First-principles data

PBEsol on r2SCAN+rVV10 geometries gives an m-Hf₀.₅Zr₀.₅O₂ (001) slab in vacuum (P21/c, 6 cation layers) (layered order with Hf and Zr each on every other plane, no surface passivation) (remark: not checked against measurements) an E_surf (mean of both faces) of 1.62 J m⁻², an energy measured from that of the bulk P21/c monoclinic structure of 448.2 meV per cation, a polymorph energy of the bulk from which the slab was cut, measured from the monoclinic (P21/c) bulk of 0.1 meV per cation and a vacuum-level difference ΔE_vac between the two sides (absolute value) of 0.10 eV.
LDA on r2SCAN+rVV10 geometries predicts that a free-standing (-111) film of 5 cation layers cut from monoclinic (P21/c) ZrO2 (2×1 cell, bare) (remark: not checked against measurements) has an E_surf (mean of both faces) of 1.29 J m⁻², an energy measured from that of the bulk P21/c monoclinic structure of 358.9 meV per cation and a vacuum-level difference ΔE_vac between the two sides (absolute value) of 0.00 eV.
rev-vdW-DF2 predicts that the (101̄0) Pd₂Si surface (space group #189) (outer planes as cut: Pd/Pd/Si/Pd at depths of 0.0/1.2/1.5/1.9 Å) (remark: not checked against measurements) has an E_surf (at mid-range chemical potentials) of 1.92 J m⁻², an E_surf (Si-poor limit) of 1.70 J m⁻² and an E_surf (Si-rich limit) of 2.15 J m⁻².
LDA on r2SCAN+rVV10 geometries gives a free-standing (110) film of 8 cation layers cut from monoclinic (P21/c) HfO2 (with 1 NH3 taken up on each face per 38 Å² cell) (remark: not checked against measurements) an E_surf (mean of both faces, relative to the crystal and free NH3 at 0 K) of 0.92 J m⁻², a relative energy (references: bulk monoclinic P21/c and free NH₃, 0 K) of 271.2 meV per cation and an adsorption energy per NH₃ relative to the bare film (negative if favorable) of -1.894 eV.
r2SCAN on r2SCAN+rVV10 geometries predicts that the 6-cation-layer rutile (P42/mnm) TiO₂(101) slab in vacuum ((2×1) surface cell of 50 Å², 2 NH₃ adsorbed per side) (remark: not checked against measurements) has an E_surf (mean of both faces, relative to the crystal and free NH3 at 0 K) of 0.42 J m⁻² and an adsorption energy per NH₃ relative to the bare film (negative if favorable) of -1.281 eV.
optB88-vdW//rev-vdW-DF2 gives the (101̄0) VSi₂ surface (space group #180) (outer planes as cut: V2/Si/Si2/V at depths of 0.0/0.7/1.3/2.0 Å) (remark: not checked against measurements) an E_surf (at mid-range chemical potentials) of 3.09 J m⁻².
r2SCAN on r2SCAN+rVV10 geometries predicts that a freestanding corundum-type Al₂O₃ (α phase, R3̄c) nanosheet with (0001) faces and a thickness of 8 cation layers (indices referred to a 4.8 × 4.8 × 13.0 Å cell, 1 O adsorbed as peroxide per 20 Å² surface cell on each side) (remark: not checked against measurements) has an E_surf (mean of both faces, relative to the crystal and free O2 at 0 K) of 2.59 J m⁻², a relative energy (bulk R3̄c corundum plus free O₂ at 0 K taken as zero) of 394.4 meV per cation, an oxygen adsorption energy E_ads per adatom in the peroxo configuration, with respect to the clean film and O₂ (exothermic if negative) of 0.816 eV and a vacuum-level difference ΔE_vac between the two sides (absolute value) of 0.00 eV.
one-shot HSE06 on r2SCAN+rVV10 orbitals and geometries predicts that a free-standing (10-10) film of 4 cation layers cut from wurtzite (P63mc) AlN (bare) (remark: not checked against measurements) has an E_surf (mean of both faces) of 2.36 J m⁻² and a total energy minus that of bulk wurtzite (B4, P63mc) of 568.0 meV per cation.
one-shot HSE06 on r2SCAN+rVV10 orbitals and geometries predicts that an unsupported (001) thin film of β-phase (C2/m) Ga₂O₃ with a thickness of 6 cation layers (indexed on a 12.2 × 3.0 × 5.8 Å cell, 2×1 cell, with 1 × (O replaced by 2 F) on each face per 37 Å² cell) (remark: not checked against measurements) has an E_surf (mean of both faces, relative to the crystal and free HF and H2O at 0 K) of 0.69 J m⁻², an energy relative to the bulk β (C2/m) phase and free HF and H2O at 0 K of 134.7 meV per cation, a formation energy of the F-substituted slab from the clean slab and HF with loss of H₂O, per O replaced by 2 F (negative if favourable) of -1.748 eV and a change in ionization potential relative to the bare film (from the bulk VBM, averaged over both surfaces) of -1.09 eV.
r2SCAN+rVV10 predicts that a free-standing (01-11) film of 6 cation layers cut from hexagonal (P-3m1) La2O3 (indices referred to a 3.9 × 3.9 × 6.1 Å cell, in-plane lattice parameters optimized, as-cut areas used, clean surfaces) (remark: not checked against measurements) has an E_surf (mean of both faces) of 0.91 J m⁻², an energy relative to the bulk hexagonal (P-3m1) phase of 258.1 meV per cation and a vacuum-level difference ΔE_vac between the two sides (absolute value) of 0.00 eV.